Computed values

formula  symmetry  functional  shear modulus (VRH average) [GPa]  Young's modulus E in the Hill approximation [GPa]  elastic modulus C$_{11}$ [GPa]  elastic modulus C$_{12}$ [GPa]  elastic modulus C$_{13}$ [GPa]  elastic modulus C$_{33}$ [GPa]
CdZn2S2Te  P3m1  PET-OMAD-S (machine-learned potential)  22.47  59.82  93.25  42.27  38.87  105.9